Computed values

monoclinic indium germanate, Co replacing Ge, site fraction 1/8 | PBEsol | calculated maximum bandgap in the neighbourhood of the Fermi energy 0.701 eV | calculated electronic gap between occupied and empty levels 0.701 eV; vs experiment: undoped In2Ge2O7 (C2/m): band gap = 4.43 eV
HgTl₂GeTe₄ (100) (I4̄2m), 12.5 Å thick layer | r2SCAN | calculated minimum direct band gap 0.873 eV
CdAgLaP₂ (P3m1), neutral Cd-on-La antisite defect, 45-atom host supercell | r2SCAN | average nearest-neighbor outward relaxation at the defect site 0.016 angstrom | max. displacement of host atoms 0.120 angstrom
Co₂Cu₂Lu₂As₃P (C2) | SOGGA | average DOS within approximately ±0.4 eV of the Fermi level 0.434 states/eV per atom
Pb₁₆Ca₇Ba (Pm) | HSE06 | calculated band gap 0.0 eV
LiH₂OCl (Pmma), N replacing O, site fraction 1/8 | PBEsol | calculated maximum bandgap in the neighbourhood of the Fermi energy 3.864 eV | calculated electronic gap between occupied and empty levels 1.400 eV
stannite Cu2CdSnS4 (I-42m), I substituting for S, 1 in 16 | r2SCAN+D3(BJ)-ATM | substitution energy E_sub 1.4 eV
BaCu2HfSe4 (I222), (010) surface, 11.5 Å film | HSE06 | E_vac − E_VBM 6.2 eV